BaCaMgTe3 in Cmcm; Meep, on r2SCAN with the gap of HSE06; efficiency of a flat lens's zone at 532 nm: 68 %
4H-SiC in P63mc, gap: HSE06, wavelength: 532, pitch: 239, height: 266; an index that was given by hand (remark: with an index that was given by hand); efficiency of a flat lens's zone at 532 nm: 67 %; film's refractive index n at 532 nm: 2.68; film's extinction coefficient k at 532 nm: 0.00
orthorhombic ZnGeN2 in Pna21; Meep, on r2SCAN with the gap of HSE06; efficiency of a flat lens's zone at 532 nm: 46 %
Zn2SiSe4 in I-4, gap: G0W0, wavelength: 532, pitch: 239, height: 266; Meep, on r2SCAN+rVV10 with the gap of G0W0 from r2SCAN; efficiency of a flat lens's zone at 532 nm: 68 %
TiTaSbO6 in C2; Meep, on r2SCAN with the gap of HSE06; efficiency of a flat lens's zone at 532 nm: 52 %
ZrNbO3N in P-1; Meep, on r2SCAN with the gap of HSE06; efficiency of a flat lens's zone at 532 nm: 68 %
LiLa3Y3Al3Te2Se12 in P3; Meep, on r2SCAN+rVV10 with the gap of HSE06; efficiency of a flat lens's zone at 532 nm: 78 %
Th4TiGe4MoN14 in P-4; Meep, on r2SCAN with the gap of HSE06; efficiency of a flat lens's zone at 532 nm: 68 %
ordered In0.5Al1.5S3 in R3; Meep, on r2SCAN with the gap of HSE06; efficiency of a flat lens's zone at 532 nm: 71 %
LaAcO2Te in I4mm; Meep, on r2SCAN+rVV10 with the gap of HSE06; efficiency of a flat lens's zone at 532 nm: 67 %
LiY6Al3Se14 in P3; Meep, on r2SCAN+rVV10 with the gap of HSE06; efficiency of a flat lens's zone at 532 nm: 78 %
Tl2Ta3NbO11 in C2/c; Meep, on r2SCAN with the gap of HSE06; efficiency of a flat lens's zone at 532 nm: 66 %